Calculated properties

[HSE06] Ta_S defect in a free-standing 2H-MoS2 monolayer (remark: such sites, shapes and spins missed their lab check): d_min(Ta–S) in charge state -1 = 2.48 Å, Bader net charge on tantalum in charge state -1 = 1.03 e
[r2SCAN+rVV10] stibnite Sb2S3 in Pnma, substitutional Ta on the Sb site, at the 4c position, 5 × S at ⟨d⟩ = 2.70 Å: nearest-neighbour distance d_NN of Ta (neighbour: S), charge -2 = 2.36 Å, tantalum displacement from the lattice site in the -2 charge state = 0.17 Å